Simulation summary

| Compound | Case | Method | Remark | Result |
|---|---|---|---|---|
| the reaction C2H6* → 2 CH3* on N/Ti-terminated TiN(100) | - | rev-vdW-DF2 | - | d(C–C) at the saddle point for the bond being cleaved 2.15 Å; magnitude of the TS imaginary frequency with the slab atoms held fixed 541 1/cm; net QTAIM charge on the adsorbate in the transition state -0.47 e; ΔE_ZPE‡ for the forward reaction -0.14 eV |
| aqueous conversion of [Cu(CH2N5)(H2O)5]⁺ (octahedral, doublet, ligand bound by 1 ring N) to [Cu(CH2N5)(H2O)4]⁺ (square pyramidal, doublet, ligand bound by 1 ring N) | balanced by liquid water; ligand, in any protonation state: 5-aminotetrazolate | PBE0-D3(BJ)/SMD//B3LYP-D4 with no outer waters | not checked against measurements | standard Gibbs energy difference (products − reactants) at 25 °C -2.1 kJ/mol |
| amorphous indium gallium oxide with an atomic In:Ga ratio of 1:1 | O atom (bonded to 3 In and 1 Ga; 2.99 Å from the defect) at an O vacancy (charge +2; the missing O was bonded to 1 In and 2 Ga; nearest metals Ga at 1.8 Å, In at 2.3 Å, Ga at 2.7 Å, Ga at 2.8 Å and In at 3.2 Å) | DFT-r2SCAN | not checked against measurements; a learned potential made the glass; includes a lasting rearrangement of the glass; without the cell's charged background, about 0.2 eV higher per unit of positive charge; with the core hole its sign may differ | initial-state O 1s core-level binding energy shift relative to the O average in the defect-free film 0.41 eV; initial-state O 1s core-level binding energy shift relative to the same atom in the defect-free structure 0.01 eV |
| homogeneous gas reaction SiH3N(CH3)2 + SiCl2 → CH3N(CH3)SiH2SiHCl2 (bond insertion) | - | ωB97X-D3(BJ) | - | S(products) − S(reactants) at 298 K and 1 bar -172.3 J/(mol K); reaction zero-point energy change ΔE_ZPE 7.3 kJ/mol |
| gaseous WCl3(OH) | name: trichloro(hydroxo)tungsten | ωB97M-V//ωB97X-D3(BJ) | - | W 5d character of the added electron's orbital in the geometry-optimised anion 70 %; Cl 3p character of the added electron's orbital in the geometry-optimised anion 23 %; fraction of the excess-electron orbital not spanned by the occupied free-atom shells at the anion equilibrium geometry 4 %; root-mean-square orbital radius r_rms of the excess electron (relaxed anion) 1.7 Å |
| CH2CHCH2/CoSi2(111) adlayer system with Si termination | lateral cell area: 1.12 nm² | RPBE//rev-vdW-DF2 | not checked against measurements | average formation energy per adsorbate with respect to CH4 and H2 gases, 0.9 adsorbates/nm² 3.50 eV; average formation energy per adsorbate with respect to CH4 and H2 gases, 1.8 adsorbates/nm² 3.56 eV; average formation energy per adsorbate with respect to CH4 and H2 gases, 2.7 adsorbates/nm² 3.66 eV; average formation energy per adsorbate with respect to CH4 and H2 gases, 3.6 adsorbates/nm² 3.80 eV |
| gas-phase reaction MoCl3 → MoCl2 + Cl | - | r2SCAN+rVV10//PBE0-D3(BJ) | - | molar reaction enthalpy at 298 K 395.8 kJ/mol |
| Zr adatom on CrB-structured ZrSi(111) with mixed Si–Zr termination | ideal surface with the energetically preferred termination | RPBE + transition-state theory with r2SCAN vibrations | the same calculation in r2SCAN missed its lab check on pure metals' adatoms; uses lower magnetic states in which it wasn't relaxed; the path runs obliquely to this direction | log10 of the single-defect diffusivity transverse to [1-10] in cm² s⁻¹ at 300 °C -8.6; log₁₀ δD (surface mass transport, cm³/s, 100 °C, across [1-10], stoichiometric) -54.8; log₁₀ δD (surface mass transport, cm³/s, 300 °C, across [1-10], stoichiometric) -38.7; log₁₀ δD (surface mass transport, cm³/s, 400 °C, across [1-10], stoichiometric) -34.2 |
| V_O with added H near the a-Al2O3/a-In3GaZn2O8 interface | 0.4 angstroms inside the In3GaZn2O8 (amorphous) from interface 1 | DFT-HSE06 | one site in one model | net magnetic moment (spin only) in charge state +1 0.00 μ_B; H–Ga bond length, the shortest bond of the H atom, in charge state +1 1.637 Å; atomic charge of H in the intrinsic atomic orbital basis, charge state +1 -0.29 e |
| gas-phase electron-impact dissociative ionization AuBr3 + e⁻ → AuBr2⁺ (rearranged) + Br + 2e⁻ | - | r2SCAN-D4//ωB97X-D3(BJ) | not checked against measurements; a ground state's spin is unsure | thermodynamic threshold (T = 0 K) 11.72 eV |
| sphalerite-structure GaN:Gd (50 at.% of cations) | fully relaxed Ga24Gd24N48 supercell, one special quasi-random structure | HSE06 on r2SCAN+rVV10 geometries | this method missed its lab check; 4f levels left out | calculated band-gap energy (counting any defect levels) 2.6 eV |
| gas-phase dissociative ionization e⁻ + SiF(OEt) → SiF⁺ + OEt + 2 e⁻ | - | B2GP-PLYP-D3(BJ)//ωB97X-D3(BJ) | not checked against measurements; a structure keeps a stray imaginary mode | thermodynamic threshold (T = 0 K) 12.30 eV |